HfWO4 (Cmmm) by r²SCAN => mean density of states in a window of roughly ±0.2 eV centred on E<sub>F</sub> 0.737 states/eV per atom
ThCuAsO (P4/nmm) by r2SCAN+rVV10 => mean density of states in a window of roughly ±0.2 eV centred on E<sub>F</sub> 0.033 states/eV per atom
Hf<sub>2</sub>TiTe<sub>6</sub> (C2/m), nanosheet, 2 layers by optB88-vdW => mean density of states in a window of roughly ±0.2 eV centred on E<sub>F</sub> 0.317 states/eV per atom
NbRuNiAl (I-4m2) by GGA-PBEsol => mean density of states in a window of roughly ±0.2 eV centred on E<sub>F</sub> 0.675 states/eV per atom, average v<sub>F</sub> 2.398 10⁵ m/s, G<sub>H</sub> 66.49 GPa, Young's modulus (Voigt–Reuss–Hill average) 181.0 GPa, second-order elastic constant C<sub>11</sub> 254.3 GPa, second-order elastic constant C<sub>12</sub> 190.5 GPa